Computed values

copper oxide (Cu₄O₃) (I4₁/amd), Cr at the Cu position (Cr_Cu) (2-fold site), 1/16 substitution
functional: DFT-r2SCAN
lattice constant a: 5.830 Å
c-axis length: 9.883 Å
mean dopant–neighbour distance over the 2 closest atoms: 1.950 Å
relative change in mean atomic volume: 1.282 %

half-Heusler PtYbSb, neutral N at an interstitial site (Nᵢ), 24-atom host supercell, chemical potentials taken from the elemental phases
functional: DFT-PBEsol
E_f: 1.39 eV

gallium selenide (GaSe) (P-6m2), Mg at the Ga position (Mg_Ga) (site 1 of 2), 1/16 substitution
functional: rev-vdW-DF2
ΔE_sub: -0.01 eV

Ba-Sr-Ag-Bi compound BaSrAgBi (F-43m)
functional: DFT-HSE06
formation enthalpy: -0.73 eV/atom

BeAgVO4 (I-4), neutral Be-on-Ag antisite, 35-atom cell, from the pure elements
functional: r2SCAN+D3(BJ)-ATM
E_f: -0.86 eV

palladium nickel germanide (PdNiGe) (P-62m), (10-10)-oriented surface, film thickness 16.1 Å
functional: r2SCAN+rVV10
calculated band gap: 0.00 eV

Ti2PdN (P63/mmc)
functional: DFT-PBEsol
electronic density of states near the Fermi level (within about 0.2 eV): 0.790 states/eV per atom
Voigt–Reuss–Hill shear modulus: 75.33 GPa
Young's modulus E in the Hill approximation: 201.3 GPa
C11: 323.2 GPa
C12: 160.9 GPa
C13: 122.9 GPa

lithium barium niobium nitride (Li₃Ba₂NbN₄) (C2/c), (001)-oriented surface, film thickness 4.8 Å
functional: DFT-PBEsol
surface energy γ: 0.79 J m⁻²